a-Si3N4 slab terminated by NH2 (4.3 nm⁻²) and NH (4.3 nm⁻²), reaction MeSH → SMe* + H* (by S-H scission, opening one of the surface's Si-N bonds; MeSH = methanethiol), A = 1.16 nm² per cell / optB88-vdW//r2SCAN+rVV10 (remark: r2SCAN+rVV10 missed its lab check on barriers; its edge-sharing tetrahedra may be unusually reactive; one patch of a glass that a learned potential made; the slab has a lower form) / ΔE‡ (from the adsorbed state) 0.73 eV / ETS relative to the separated reactants 0.06 eV
Si(100)-(2×1):Cl with one Cl on each dimer atom, etch step (*Si)SiCl3 + Cl(g) → *Si• + SiCl4(g) (Cl• breaking the last Si-Si back bond; once the site has reacted with 2 Cl2; Ge in place of one of the site's Si neighbours), surface area of 1.18 nm² per cell / HSE06-D3(BJ)//r2SCAN+rVV10 (remark: this method missed its lab check on barriers; a lower path may exist; includes the strain of a crowded layer; semilocal DFT tends to lower or remove radicals' barriers) / ΔE‡ relative to the adsorbed state 0.62 eV / reverse activation barrier relative to the adsorbed products 4.93 eV
Si0.5Ge0.5(100)-(2×1):H (1 H per dimer atom), reaction Ge-H* + PCl3 → Ge-Cl* + PHCl2, A = 1.22 nm² per cell / optB88-vdW//r2SCAN+rVV10 (remark: r2SCAN+rVV10 missed its lab check on barriers; a lower path may exist; one random arrangement of the alloy) / ΔE‡ (from the adsorbed state) 1.07 eV / ETS relative to the separated reactants 0.64 eV
amorphous SiO2 with 4.1×10¹⁴ OH/cm², reaction CH3O3S* + H2 → MeSO3H + H* at a full inhibitor layer of methanesulfonic acid (bound by MeSO3H + OH* → CH3SO3* + H2O; 3.4 per nm²), A = 1.45 nm² per cell / HSE06-D3(BJ)//r2SCAN+rVV10 (remark: r2SCAN+rVV10 missed its lab check on layers' densities and losses; one patch of a glass that a learned potential made; the slab has a lower form) / ΔE‡ (from the adsorbed state) 1.77 eV / ETS relative to the separated reactants 1.65 eV / reaction energy to the adsorbed products, relative to the separated reactants 0.40 eV / reaction energy between isolated reactants and isolated products 1.23 eV / by-product desorption energy 0.82 eV